Calculated properties

product-side complex on the gas-phase abstraction pathway from RhH(PF3)4 + O to Rh(PF3)4 + OH, triplet multiplicity by ωB97M-V//ωB97X-D3(BJ) (remark: not checked against measurements) → relative enthalpy ΔH at 298 K (isolated reactants taken as zero) -120.0 kJ mol⁻¹
intermediate in the gas-phase ligand metathesis HfI4 + Ga(CH3)3 → Hf(CH3)I3 + Ga(CH3)2I, multiplicity 1, old and new bonds coexisting, off-pathway by PW6B95-D3(BJ)//ωB97X-D3(BJ) (remark: not checked against measurements) → relative enthalpy ΔH at 298 K (isolated reactants taken as zero) -50.9 kJ mol⁻¹
Rh(CH2CHCH2)(CO)2···PH3 precursor complex on the gas-phase protolysis pathway to Rh(PH2)(CO)2 + CH3CHCH2, singlet state by r²SCAN-D4//ωB97X-D3(BJ) (remark: not checked against measurements) → relative enthalpy ΔH at 298 K (isolated reactants taken as zero) -48.8 kJ mol⁻¹
the reactant complex of the gas-phase protolysis TaH2Cp2(OH) + H2O → TaHCp2(OH)2 + H2, singlet by r²SCAN-D4//ωB97X-D3(BJ) (remark: not checked against measurements) → relative enthalpy ΔH at 298 K (isolated reactants taken as zero) -41.8 kJ mol⁻¹